Formula	Space group	Case	experiment	Theory	Remark	Theoretical energy gap [eV]
KAsO₃	R3̄	-	-	SCAN	-	3.78
CsLiZnSe2	I-4m2	-	-	HLE17	-	2.78
Na₂CdGeSe₃S	Cm	-	-	vdW-DF3-opt1	-	1.31
Ag₂AlGaO₄	P3̄m1	1:1 superlattice	-	HSE06 hybrid DFT	-	2.45
MgY₂Se₄	R3̄m	-	-	M06-SX	-	2.61
Zr2NbIr	Ama2	-	-	AM05	-	0.00
TaNbMn	Imma	constrained to the TaVMn lattice	-	WC	-	0.00
InBN₂	P4̄m2	+1.5% biaxial strain in (110), no Poisson relaxation	-	DFT (PBEsol)	-	0.59
ZnWO₄	C2/c	-	-	vdW-DF-cx	-	3.06
ScPb	Cmcm	-	-	HSE06 hybrid DFT	-	0.00
TaRuAgCu	Pmmm	-	-	HSE06 hybrid DFT	-	0.00
SrPb4SeS4	Imm2	-	-	r2SCAN meta-GGA	-	1.27
wurtzite CdSe	P6₃mc	+2% strain along the [11̄00] axis, no transverse cell relaxation	unstrained CdSe (wurtzite, P63mc): band gap = 1.75 eV (298 K)	LDA+SOC	doubtful: the gap is so narrow that the bands may be crossed or inverted	0.14
Tl2CdZnF6	P4/mmm	-	-	DD-RSH-CAM+SOC	-	6.43
MgTi₂Ta	Cmmm	-	-	r²SCAN+SOC	-	0.00
Cu₂HgPbS₂Te₂	Fmm2	-	-	HSE06 hybrid DFT	-	0.00
Au₂In₂PdSb	R3m	-	-	HSE06 hybrid DFT	-	0.00
In₂Al₅Sb₄As₃	R3m	at p = 2 GPa	-	HSE06 hybrid DFT	-	1.19
MgCdS2	P-4m2	-1.2% biaxial strain in the (001) plane	-	B3LYP	-	3.44
Ag₂HgSnS₂Se₂	Fmm2	biaxial ε_∥ = -2.4%, (001) plane	-	HSE06 hybrid DFT	-	0.68
HfMo₂Si₂C₅	P3m1	constrained to the TiMo₂Si₂C₅ lattice	-	r2SCAN meta-GGA	-	0.00
ZrMoTiTe₆	R3	-	-	DFT-LDA	-	0.00
TiW₂O₈	C2/m	-	-	DD-RSH-CAM	-	4.83
Mg4SiGeO8	F-43m	-	-	r2SCAN meta-GGA	-	4.82
AcBr₂I	Cmcm	-	-	DD-r²SCANH	-	4.51
ScZn3GaSe6	R3m	-	-	HSE06+D3(BJ)	-	0.57
PbSnSe2	P4/mmm	-	-	r²SCAN+SOC	-	0.00
In₄N₃Sb	P3m1	constrained to the In₄N₃As lattice	-	DFT (PBEsol)	-	0.00
HfPt₂Se₃Te₃	P3m1	-	-	HSE12+SOC	-	0.00
Na₂CaSnBr₆	R3	-	-	vdW-DF	-	3.42
La₂Zr₂O₇	C2/m	-	-	TM	-	3.83
BeZn₄S₄Te	R3m	-3.6% [112̄0] uniaxial strain	-	MGGAC	-	0.96